Within r2SCAN meta-GGA, BaGa2Se4 (Cccm) (+2.25% biaxial strain in the (010) plane) is found to have a calculated VBM–CBM gap of 2.2 eV.
Within HSE12s, ordered Mg₀.₅Cd₀.₅In₂Se₄ (R3m) is found to have a calculated VBM–CBM gap of 0.6 eV.
Y₄Si₃ (I4̄3d) (at p = 1.5 GPa) was studied in r2SCAN meta-GGA, where its calculated VBM–CBM gap equals 0.0 eV.
ordered Hf₀.₅Ti₀.₅O₂ (P4̄2₁m) ((001) plane strained biaxially by +0.8%) was studied in DFT (PBEsol), where its calculated VBM–CBM gap equals 2.3 eV. As measured, Hf0.5Ti0.5O2 (orthorhombic, Pbcn) has an optical gap of 3.42 eV (nanostructure, nanocrystalline sputtered film, allowed indirect transition, optical transmission).